| compound | case | theory | remark | O-Zr bond distance [Å] | r(O_surf–Zr_ads) [Å] | H-bond distance as acceptor, measured to the H on the donor O [Å] |
|---|---|---|---|---|---|---|
| surface-hydroxylated m-ZrO2(-111) (4.5 OH_br/nm²) | surface O atom (bonded to Zr, and to Zr of the adsorbate; accepting an H bond from O; 0.4 Å above the adsorbate-free surface's top heavy atom) beside the adsorbed product of the step O-Zr(NEtMe)3* + H2O → O-Zr(NEtMe)2(OH)* + HNEtMe (earlier: Zr(NEtMe)4 binds at O-H and loses NEtMe as HNEtMe), adsorbate coverage of 0.75 per nm² | r2SCAN+rVV10 | the product may have lower forms | 2.09 | 1.91 | 2.12 |